orthorhombic distrontium cuprate (Sr<sub>2</sub>CuO<sub>3</sub>) (Immm), +2.4% biaxial strain parallel to (001) by SevenNet-0 (machine-learned potential) → lowest zone-center optical phonon frequency (negative if imaginary) 100.4 cm-1